Computed values

Mo3Ta2N5 (P-6m2) was studied in PET-OMat-S (machine-learned potential), where its lowest Γ-point phonon frequency excluding acoustic modes (imaginary reported as negative) equals 69.04 cm-1.
Within r2SCAN+D3(BJ)-ATM, ZnGa2GeO6 (P-3m1) is found to have an enthalpy of formation of -1.77 eV per atom.